Computed values

With AMSET without the carriers' screening of phonons (r2SCAN's bands fitted to HSE06's, with spin-orbit coupling), we obtain for Au3 Sb4 Y3 (I$\bar{4}$3d) (temperature: 300, bands: hse06, carriers: electrons, doping: 19) a mobility of electrons at 300 K by AMSET of 324 cm²/(V s), a mobility of electrons at 300 K by AMSET along the second-best axis of 324 cm²/(V s), a share of polar phonons in the pure crystal's scattering of electrons at 300 K of 94 %, a rate at which polar phonons scatter electrons in the pure crystal at 300 K of 16.6 per ps, a mobility with 10¹⁹ electrons per cm³ at 300 K by AMSET of 253 cm²/(V s) and a conductivity with 10¹⁹ electrons per cm³ at 300 K by AMSET of 405 S/cm.

With DFT-r2SCAN, we obtain for K8 Li1 Te1 (P$\bar{3}$m1) a bulk modulus of 5 GPa.